First-principles data

Compound	Space group	Theory	Atomic volume [Å³/atom]
Zn$_2$MgTe$_3$	Cm, #8	DFT-HSE06	31